Relaxed structures from a DFT study of P on C's site at the Si core of the 30° Shockley partial in SiC (F-43m)

They can include metastable forms and reference structures, such as a clean host or a free molecule. Learned potentials proposed many of the starting structures, and made any amorphous part.

The defect in the dipole's cell (C287PSi288, charge +2, net moment 1 μB), relaxed in r2SCAN:
576
Lattice="16.4965 -15.1155 0.7512 15.6266 15.1155 -0.6638 0 0 12.3218" pbc="T T T"
C 9.611 7.214 -0.271
Si 20.335 5.355 -0.165
C 20.321 7.228 -0.171
Si 11.409 7.841 -0.188
Si 22.09 7.863 -0.228
C 11.429 9.745 -0.167
C 16.852 2.197 -0.053
Si 13.271 2.822 -0.091
Si 18.61 2.836 -0.077
C 13.223 4.708 -0.142
C 18.571 4.716 -0.122
Si 15.002 5.336 -0.121
C 14.987 7.223 -0.132
Si 16.767 7.851 -0.128
C 16.773 9.737 -0.104
Si 13.231 10.368 -0.108
Si 18.551 10.363 -0.123
C 18.572 12.247 -0.072
Si 11.667 0.297 0.041
Si 16.929 0.313 0.033
C 13.281 12.265 -0.038
Si 15.085 12.899 -0.02
C 9.974 -0.366 0.115
Si 9.988 -2.254 0.229
Si 20.609 -2.182 0.179
C 22.492 -5.375 0.321
P 24.338 -2.738 0.299
Si 24.314 -4.931 0.401
Si 8.252 -4.815 0.366
C 8.273 -2.996 0.36
C 6.463 -5.392 0.453
Si 4.71 -2.235 0.547
Si 26.408 -2.102 0.691
C 4.737 -0.339 0.657
Si 3.052 0.317 0.742
C 31.688 -0.32 0.84
Si 29.942 0.326 0.892
C 3.237 2.208 0.912
C 26.36 -0.243 0.956
Si 5.059 2.813 0.974
Si 26.537 2.909 1.135
C 5.097 4.707 1.058
C 26.546 4.77 1.168
Si 6.904 5.301 1.192
C 7.369 -0.504 1.259
C 8.786 2.14 1.317
C 24.763 2.34 1.262
C 10.527 4.694 1.33
Si 22.991 5.394 1.288
C 22.984 7.256 1.296
Si 8.719 7.824 1.26
Si 10.566 2.801 1.385
Si 21.259 2.861 1.407
C 15.902 4.711 1.428
C 21.233 4.735 1.367
Si 12.315 5.327 1.382
Si 17.674 5.343 1.417
C 12.306 7.222 1.366
C 17.657 7.224 1.408
Si 14.096 7.848 1.406
Si 19.431 7.854 1.379
C 14.109 9.741 1.433
C 19.431 9.732 1.399
Si 15.899 10.369 1.448
C 23.096 -0.27 1.536
Si 24.757 0.53 1.549
C 14.179 2.194 1.473
C 19.512 2.208 1.469
Si 15.947 2.826 1.475
C 15.941 12.26 1.509
Si 17.729 12.895 1.496
C 12.524 -0.327 1.619
C 17.842 -0.317 1.587
Si 9.001 0.264 1.571
Si 14.276 0.309 1.583
Si 19.587 0.328 1.559
C 14.403 -12.898 1.689
Si 16.192 -12.269 1.669
C 16.231 -10.381 1.729
Si 18.018 -9.757 1.742
Si 16.215 -4.719 1.738
C 16.167 -2.834 1.688
Si 12.606 -2.211 1.706
Si 17.929 -2.202 1.686
Si 12.695 -9.729 1.778
C 12.69 -7.854 1.796
C 18.029 -7.865 1.765
Si 14.465 -7.229 1.765
Si 19.814 -7.246 1.802
C 14.444 -5.347 1.752
C 19.806 -5.348 1.782
Si 10.886 -4.734 1.815
Si 21.587 -4.727 1.84
C 10.854 -2.854 1.78
C 21.513 -2.823 1.786
Si 7.36 -2.305 1.84
C 23.415 -7.9 1.922
Si 9.135 -7.243 1.896
C 9.124 -5.379 1.909
C 25.234 -5.377 1.992
Si 5.577 -4.763 2.008
C 5.591 -2.893 2.037
Si 23.219 -2.097 1.989
Si 27.044 -4.747 2.117
Si 5.8 0.27 2.113
C 27.122 -2.839 2.226
Si 28.937 -2.215 2.284
C 2.193 -0.326 2.276
Si 0.451 0.317 2.325
C 29.045 -0.318 2.418
Si 27.333 0.359 2.512
C 5.99 2.15 2.505
C 27.39 2.242 2.648
Si 25.663 5.394 2.731
Si 7.818 2.735 2.782
Si 23.884 2.958 2.828
C 7.814 4.656 2.769
C 23.879 4.8 2.815
Si 9.611 5.301 2.847
C 9.615 7.209 2.819
C 13.22 4.705 2.94
Si 20.337 5.358 2.915
C 14.988 7.223 2.949
C 20.323 7.234 2.908
Si 11.41 7.842 2.896
Si 22.093 7.871 2.852
C 11.426 9.745 2.917
C 11.483 2.18 2.967
C 16.854 2.199 3.026
C 22.156 2.248 2.953
Si 13.264 2.816 2.992
Si 18.61 2.838 3.003
C 18.572 4.718 2.957
Si 15.001 5.335 2.96
Si 16.77 7.852 2.953
C 16.779 9.741 2.977
Si 13.228 10.365 2.978
Si 18.561 10.368 2.957
C 18.604 12.259 3.007
C 15.189 -0.321 3.129
C 20.483 -0.303 3.129
Si 11.583 0.298 3.133
Si 16.938 0.315 3.112
Si 22.2 0.378 3.069
C 13.283 12.26 3.059
Si 15.079 12.897 3.069
C 17.061 -12.903 3.199
Si 18.86 -12.276 3.211
C 13.508 -2.841 3.245
Si 15.265 -2.205 3.216
C 9.79 -0.346 3.216
Si 13.544 -12.252 3.252
C 13.57 -10.37 3.302
C 18.906 -10.384 3.283
Si 20.702 -9.769 3.339
Si 15.351 -9.744 3.28
C 15.354 -7.859 3.301
Si 11.803 -7.231 3.349
Si 17.134 -7.235 3.302
C 11.785 -5.357 3.34
C 17.116 -5.347 3.288
Si 13.55 -4.722 3.293
Si 18.892 -4.722 3.307
C 18.833 -2.832 3.257
Si 9.943 -2.221 3.313
Si 20.588 -2.192 3.286
C 10.032 -7.864 3.409
C 20.72 -7.868 3.355
Si 22.514 -7.253 3.434
C 22.52 -5.334 3.401
C 6.456 -5.374 3.534
Si 8.217 -4.734 3.452
Si 24.313 -4.7 3.48
C 8.179 -2.819 3.452
C 24.33 -2.757 3.452
Si 4.772 -2.243 3.623
Si 26.188 -2.184 3.74
C 4.949 -0.35 3.714
Si 3.152 0.303 3.806
C 31.664 -0.322 3.93
C 26.408 -0.308 4.026
Si 29.926 0.325 3.987
Si 24.768 0.533 4.026
C 3.262 2.198 3.986
Si 5.075 2.806 4.047
C 5.105 4.707 4.131
Si 26.546 2.916 4.22
C 24.782 2.34 4.343
C 26.55 4.775 4.25
Si 6.907 5.309 4.268
Si 8.71 7.859 4.325
C 8.752 2.122 4.417
C 10.521 4.684 4.414
C 21.23 4.74 4.449
Si 22.988 5.399 4.374
C 12.305 7.218 4.447
C 22.982 7.259 4.375
C 19.507 2.212 4.55
Si 10.553 2.787 4.473
Si 21.253 2.869 4.492
C 15.903 4.711 4.507
Si 12.312 5.323 4.464
Si 17.674 5.343 4.497
C 17.657 7.224 4.488
Si 14.096 7.845 4.487
Si 19.43 7.853 4.46
C 14.11 9.737 4.513
C 19.429 9.73 4.483
Si 15.9 10.367 4.527
C 23.196 -0.271 4.612
Si 14.279 0.308 4.644
Si 19.577 0.331 4.648
C 14.181 2.194 4.551
Si 15.947 2.827 4.553
C 15.945 12.258 4.586
Si 17.733 12.896 4.569
C 12.531 -0.33 4.666
C 17.833 -0.316 4.672
C 14.4 -12.898 4.773
Si 16.189 -12.266 4.752
C 16.231 -10.378 4.811
Si 18.018 -9.751 4.823
C 18.031 -7.86 4.845
Si 14.465 -7.228 4.847
C 14.443 -5.347 4.835
Si 16.214 -4.719 4.821
C 10.854 -2.859 4.835
C 16.162 -2.834 4.773
C 21.567 -2.808 4.848
Si 12.605 -2.214 4.772
Si 17.922 -2.201 4.772
Si 8.929 0.257 4.823
Si 12.697 -9.727 4.86
C 12.691 -7.853 4.879
Si 19.819 -7.238 4.882
C 19.812 -5.341 4.862
Si 10.887 -4.737 4.882
Si 21.597 -4.71 4.914
Si 23.357 -2.15 4.909
C 23.417 -7.89 4.999
Si 9.135 -7.245 4.957
C 9.125 -5.383 4.954
C 25.222 -5.336 5.048
Si 5.574 -4.767 5.101
C 5.579 -2.902 5.149
Si 7.338 -2.297 5.101
Si 27.029 -4.734 5.198
C 27.065 -2.832 5.281
C 2.206 -0.324 5.321
Si 28.891 -2.211 5.352
Si 0.459 0.317 5.382
Si 5.723 0.289 5.367
C 29.006 -0.314 5.51
Si 27.266 0.352 5.599
C 5.957 2.176 5.603
C 7.342 -0.491 5.681
C 27.381 2.235 5.729
C 7.809 4.668 5.849
Si 25.657 5.397 5.811
Si 7.799 2.753 5.872
Si 23.886 2.921 5.895
C 23.88 4.781 5.891
Si 9.607 5.312 5.923
C 9.611 7.224 5.889
Si 22.09 7.864 5.933
C 11.501 2.18 6.045
C 22.156 2.236 6.02
C 13.224 4.708 6.02
C 18.569 4.718 6.038
Si 15.003 5.336 6.04
Si 20.333 5.359 5.996
C 14.989 7.222 6.029
C 20.32 7.231 5.989
Si 11.408 7.847 5.973
Si 16.769 7.85 6.033
C 11.425 9.748 5.993
Si 18.552 10.363 6.038
Si 22.243 0.363 6.111
C 16.849 2.199 6.107
Si 13.271 2.821 6.07
Si 18.606 2.839 6.083
C 16.775 9.736 6.057
Si 13.226 10.367 6.053
C 18.575 12.247 6.089
C 13.273 12.262 6.123
Si 15.078 12.898 6.142
C 15.17 -0.32 6.211
C 20.502 -0.299 6.191
Si 11.667 0.296 6.202
Si 16.924 0.315 6.193
C 17.066 -12.903 6.274
Si 13.538 -12.258 6.334
Si 18.865 -12.276 6.286
C 13.495 -2.837 6.326
C 18.849 -2.828 6.327
Si 15.254 -2.204 6.297
Si 20.617 -2.187 6.339
C 9.975 -0.366 6.276
C 13.569 -10.373 6.383
C 18.908 -10.384 6.358
Si 20.705 -9.771 6.415
Si 15.35 -9.746 6.361
C 15.355 -7.86 6.382
C 20.722 -7.869 6.434
Si 11.797 -7.227 6.43
Si 17.135 -7.234 6.382
C 11.775 -5.351 6.422
C 17.119 -5.346 6.368
Si 13.543 -4.72 6.374
Si 18.896 -4.719 6.384
Si 9.988 -2.254 6.389
C 10.022 -7.851 6.49
Si 22.515 -7.25 6.512
C 22.519 -5.334 6.479
Si 8.253 -4.814 6.526
Si 24.314 -4.694 6.549
C 8.274 -2.996 6.521
C 24.324 -2.763 6.49
C 6.463 -5.391 6.614
Si 4.712 -2.235 6.708
Si 26.155 -2.182 6.811
C 4.738 -0.339 6.818
Si 3.054 0.318 6.903
C 31.683 -0.321 7.002
C 26.304 -0.286 7.098
Si 29.935 0.322 7.054
C 3.239 2.21 7.073
Si 5.061 2.817 7.134
C 5.099 4.711 7.219
Si 26.533 2.908 7.293
C 26.545 4.77 7.328
C 7.37 -0.504 7.42
C 24.758 2.347 7.419
Si 6.905 5.31 7.35
Si 22.989 5.396 7.448
Si 8.71 7.859 7.4
C 8.786 2.141 7.477
Si 10.567 2.801 7.544
C 10.528 4.693 7.487
C 21.231 4.738 7.525
Si 12.315 5.328 7.542
C 12.307 7.222 7.525
C 22.983 7.257 7.456
Si 19.431 7.855 7.541
C 14.179 2.194 7.635
C 19.509 2.211 7.626
Si 15.946 2.827 7.636
Si 21.255 2.866 7.56
C 15.902 4.711 7.589
Si 17.674 5.343 7.579
C 17.658 7.224 7.57
Si 14.096 7.848 7.565
C 14.11 9.74 7.591
C 19.432 9.732 7.561
Si 15.899 10.368 7.607
C 17.836 -0.316 7.744
C 23.103 -0.298 7.668
Si 9.002 0.265 7.731
Si 14.275 0.309 7.744
Si 19.58 0.33 7.71
Si 24.742 0.535 7.682
C 15.943 12.259 7.665
Si 17.73 12.894 7.655
Si 16.192 -12.269 7.83
C 16.163 -2.834 7.847
Si 17.922 -2.202 7.839
C 12.524 -0.327 7.78
C 14.403 -12.901 7.851
C 16.232 -10.381 7.89
Si 18.019 -9.755 7.902
Si 12.694 -9.73 7.938
C 18.031 -7.864 7.925
Si 14.464 -7.23 7.925
C 14.443 -5.348 7.913
C 19.808 -5.346 7.942
Si 16.214 -4.72 7.898
C 10.853 -2.854 7.941
C 21.55 -2.818 7.919
Si 12.605 -2.211 7.867
Si 23.328 -2.165 7.917
C 12.69 -7.855 7.957
Si 19.818 -7.242 7.961
Si 10.886 -4.733 7.976
Si 21.59 -4.716 7.986
Si 7.361 -2.304 8.001
C 23.416 -7.89 8.08
Si 9.135 -7.242 8.057
C 9.124 -5.379 8.069
C 25.222 -5.336 8.125
Si 5.577 -4.763 8.169
C 5.592 -2.893 8.198
Si 27.03 -4.734 8.272
C 27.067 -2.833 8.349
Si 5.8 0.271 8.274
Si 28.895 -2.217 8.42
C 2.193 -0.326 8.435
Si 0.45 0.317 8.484
C 29.026 -0.32 8.572
Si 27.304 0.338 8.654
C 5.99 2.15 8.665
C 27.38 2.23 8.802
Si 7.818 2.736 8.941
C 7.814 4.656 8.926
Si 25.661 5.395 8.89
Si 23.879 2.959 8.982
C 23.877 4.801 8.975
Si 9.611 5.301 8.998
C 9.616 7.208 8.959
Si 22.093 7.871 9.013
C 11.483 2.18 9.127
C 22.152 2.246 9.096
C 13.22 4.705 9.1
C 18.572 4.718 9.119
Si 15.001 5.335 9.121
Si 20.337 5.358 9.076
C 14.988 7.223 9.11
C 20.323 7.233 9.07
Si 11.409 7.844 9.05
Si 16.77 7.852 9.114
C 11.425 9.749 9.071
C 16.779 9.741 9.137
Si 13.228 10.367 9.131
Si 18.561 10.368 9.118
Si 22.188 0.374 9.182
C 16.854 2.199 9.187
Si 13.264 2.816 9.153
Si 18.61 2.838 9.163
C 13.282 12.262 9.194
C 18.604 12.259 9.167
Si 15.078 12.897 9.217
C 15.189 -0.321 9.29
C 20.473 -0.304 9.274
Si 11.583 0.298 9.294
Si 16.937 0.314 9.272
C 17.062 -12.904 9.359
Si 13.537 -12.258 9.409
Si 18.86 -12.276 9.372
C 18.905 -10.385 9.443
Si 15.349 -9.747 9.44
C 17.116 -5.348 9.448
C 13.508 -2.841 9.406
C 18.831 -2.834 9.401
Si 15.264 -2.206 9.377
Si 20.582 -2.192 9.397
C 9.791 -0.346 9.377
C 13.567 -10.373 9.462
Si 20.702 -9.769 9.499
C 15.353 -7.861 9.461
C 20.72 -7.868 9.516
Si 11.802 -7.231 9.509
Si 17.133 -7.236 9.461
C 11.784 -5.357 9.501
Si 13.549 -4.722 9.454
Si 18.891 -4.723 9.462
C 24.32 -2.75 9.522
Si 9.943 -2.221 9.475
C 10.031 -7.863 9.569
Si 22.514 -7.253 9.591
C 22.518 -5.335 9.558
Si 8.217 -4.734 9.613
Si 24.309 -4.698 9.618
C 8.18 -2.819 9.613
C 6.456 -5.374 9.695
Si 4.772 -2.244 9.784
Si 26.182 -2.182 9.881
C 4.949 -0.351 9.874
Si 3.151 0.302 9.965
C 31.66 -0.322 10.085
Si 29.921 0.326 10.138
C 3.261 2.196 10.147
C 26.394 -0.308 10.193
Si 24.758 0.541 10.161
Si 5.074 2.802 10.207
C 5.103 4.702 10.291
Si 26.543 2.917 10.373
C 26.548 4.775 10.408
Si 6.906 5.3 10.426
C 24.778 2.341 10.501
Si 22.99 5.397 10.535
C 22.983 7.257 10.537
Si 8.72 7.825 10.467
C 8.751 2.122 10.577
Si 10.552 2.787 10.632
Si 21.256 2.861 10.648
C 10.519 4.685 10.571
C 21.232 4.735 10.609
Si 12.311 5.323 10.623
C 12.303 7.219 10.605
C 17.657 7.223 10.65
Si 14.095 7.847 10.646
Si 19.43 7.852 10.622
C 19.429 9.729 10.644
C 23.156 -0.225 10.729
C 14.182 2.194 10.712
C 19.51 2.209 10.71
Si 15.948 2.826 10.715
C 15.903 4.71 10.669
Si 17.674 5.342 10.659
C 14.109 9.74 10.671
Si 15.899 10.368 10.686
C 15.943 12.26 10.741
Si 17.731 12.896 10.727
Si 23.216 -2.07 10.818
C 12.531 -0.33 10.828
C 17.835 -0.318 10.832
Si 14.28 0.308 10.806
Si 19.578 0.328 10.802
C 14.398 -12.898 10.93
Si 16.187 -12.267 10.91
C 16.166 -2.835 10.932
Si 12.606 -2.214 10.934
Si 17.926 -2.202 10.926
C 16.229 -10.379 10.971
Si 18.016 -9.754 10.983
Si 12.696 -9.727 11.019
C 12.691 -7.853 11.039
C 18.029 -7.863 11.006
Si 14.465 -7.229 11.007
Si 19.814 -7.244 11.041
C 14.444 -5.347 10.996
C 19.808 -5.345 11.023
Si 10.887 -4.737 11.043
Si 16.214 -4.72 10.981
C 10.855 -2.859 10.996
C 21.518 -2.811 10.975
Si 8.929 0.257 10.983
Si 9.135 -7.246 11.118
C 9.125 -5.383 11.115
Si 21.59 -4.722 11.06
C 23.415 -7.9 11.158
C 25.235 -5.377 11.186
Si 5.574 -4.768 11.262
C 5.578 -2.902 11.311
Si 7.338 -2.298 11.263
Si 27.042 -4.742 11.358
C 27.11 -2.83 11.424
Si 28.926 -2.21 11.49
C 2.205 -0.324 11.48
Si 0.457 0.317 11.54
Si 5.722 0.287 11.527
C 29.012 -0.311 11.666
Si 27.279 0.374 11.745
C 7.341 -0.492 11.842
C 5.956 2.174 11.764
C 27.383 2.248 11.883
Si 7.798 2.749 12.033
C 7.808 4.664 12.01
Si 25.658 5.396 11.972
Si 23.889 2.917 12.059
C 23.882 4.778 12.053
Si 9.607 5.304 12.084
C 11.5 2.181 12.206
C 22.158 2.234 12.185
Si 22.236 0.365 12.277
C 17.063 -12.905 12.433
Si 18.862 -12.28 12.446
C 15.173 -0.32 12.373
C 20.501 -0.301 12.353
Si 13.54 -12.253 12.492
C 13.569 -10.371 12.544
C 18.903 -10.39 12.518
Si 15.35 -9.745 12.521
C 15.355 -7.86 12.543
Si 17.134 -7.235 12.543
C 17.119 -5.347 12.529
Si 13.544 -4.72 12.535
Si 18.895 -4.721 12.546
C 13.498 -2.837 12.487
C 18.85 -2.83 12.489
Si 15.258 -2.205 12.458
Si 20.698 -9.783 12.576
C 20.709 -7.886 12.595
Si 11.798 -7.227 12.59
C 11.775 -5.351 12.583
C 10.023 -7.852 12.651
Si 22.496 -7.287 12.673
